Calculated properties

At the DFT (r2SCAN) level, BaAg12 in I4/mmm, #139 shows a ⟨V_Bader⟩(Ba) of 25.7 Å^3 and a ⟨V_Bader⟩(Ag) of 19.4 Å^3.

According to DFT (r2SCAN), Pd2RhO4 in C2/m, #12 has a ⟨V_Bader⟩(Pd) of 13.3 Å^3, a ⟨V_Bader⟩(Rh) of 11.1 Å^3 and a ⟨V_Bader⟩(O) of 10.0 Å^3.

At the r2SCAN+rVV10 level, C2H5NS in P21/c shows a ⟨V_Bader⟩(C) of 9.4 Å^3, a ⟨V_Bader⟩(H) of 5.0 Å^3, a ⟨V_Bader⟩(N) of 16.2 Å^3 and a ⟨V_Bader⟩(S) of 30.2 Å^3.

According to r2SCAN+rVV10, BaYAuSe3 in Cmcm, #63 has a ⟨V_Bader⟩(Ba) of 26.4 Å^3, a ⟨V_Bader⟩(Y) of 15.1 Å^3, a ⟨V_Bader⟩(Au) of 23.5 Å^3 and a ⟨V_Bader⟩(Se) of 31.1 Å^3.

According to DFT (r2SCAN), Cs3Ga2F9 in P63/mmc has a ⟨V_Bader⟩(Cs) of 33.9 Å^3, a ⟨V_Bader⟩(Ga) of 6.8 Å^3 and a ⟨V_Bader⟩(F) of 15.3 Å^3.

At the DFT (r2SCAN) level, Mg3Pt4Al in P4/mmm, #123 shows a ⟨V_Bader⟩(Mg) of 5.2 Å^3, a ⟨V_Bader⟩(Pt) of 25.4 Å^3 and a ⟨V_Bader⟩(Al) of 4.6 Å^3.

According to r2SCAN+rVV10, MgZnSe2 in P-4m2 has a ⟨V_Bader⟩(Mg) of 6.7 Å^3, a ⟨V_Bader⟩(Zn) of 14.8 Å^3 and a ⟨V_Bader⟩(Se) of 37.7 Å^3.

According to DFT (r2SCAN), Ba5Au3 in I4/mcm, #140 has a ⟨V_Bader⟩(Ba) of 35.0 Å^3 and a ⟨V_Bader⟩(Au) of 43.5 Å^3.

At the r2SCAN+U level, Rb2PbCuF6 in I4/m, #87 shows a ⟨V_Bader⟩(Rb) of 25.1 Å^3, a ⟨V_Bader⟩(Pb) of 20.5 Å^3, a ⟨V_Bader⟩(Cu) of 9.1 Å^3 and a ⟨V_Bader⟩(F) of 15.4 Å^3.

According to DFT (r2SCAN), Ti2V2Mo3 in R-3m, #166 has a ⟨V_Bader⟩(Ti) of 10.8 Å^3, a ⟨V_Bader⟩(V) of 12.8 Å^3 and a ⟨V_Bader⟩(Mo) of 20.0 Å^3.

According to DFT (r2SCAN), ScMg2CSb in P4/mmm, #123 has a ⟨V_Bader⟩(Sc) of 11.2 Å^3, a ⟨V_Bader⟩(Mg) of 6.0 Å^3, a ⟨V_Bader⟩(C) of 22.8 Å^3 and a ⟨V_Bader⟩(Sb) of 42.6 Å^3.

According to DFT (r2SCAN), Pd8GaGe2 in C2/m, #12 has a ⟨V_Bader⟩(Pd) of 16.2 Å^3, a ⟨V_Bader⟩(Ga) of 11.8 Å^3 and a ⟨V_Bader⟩(Ge) of 12.2 Å^3.

According to r2SCAN+U, CeCrF5 in C2/c, #15 has a ⟨V_Bader⟩(Ce) of 17.9 Å^3, a ⟨V_Bader⟩(Cr) of 11.3 Å^3 and a ⟨V_Bader⟩(F) of 16.9 Å^3.

At the r2SCAN+U level, CuMn2Ti3(PO4)6 in P1, #1 shows a ⟨V_Bader⟩(Cu) of 8.8 Å^3, a ⟨V_Bader⟩(Mn) of 11.6 Å^3, a ⟨V_Bader⟩(Ti) of 6.8 Å^3, a ⟨V_Bader⟩(P) of 2.8 Å^3 and a ⟨V_Bader⟩(O) of 15.4 Å^3.

At the DFT (r2SCAN) level, cubic Na2S shows a ⟨V_Bader⟩(Na) of 10.2 Å^3 and a ⟨V_Bader⟩(S) of 48.3 Å^3.

According to DFT (r2SCAN), Zr6PdZn in I4/mmm, #139 has a ⟨V_Bader⟩(Zr) of 20.5 Å^3, a ⟨V_Bader⟩(Pd) of 24.2 Å^3 and a ⟨V_Bader⟩(Zn) of 20.1 Å^3.